Computed values

* AuBr(001) [P4_2/ncm] covered by GeO2(110) [P4_2/mnm], lattice match 2: r2SCAN+rVV10 with HSE06 band edges VBO (film − the substrate) -3.28 eV, CBO (film − the substrate) -2.03 eV